First-principles data

- monoclinic MoNb2Ti3B4(012) surface in P2/m: the study of adsorption in HSE06 (starting from r²SCAN's structures) energy of adsorption of CO from the Heyd–Scuseria–Ernzerhof (HSE06) functional -2.92 eV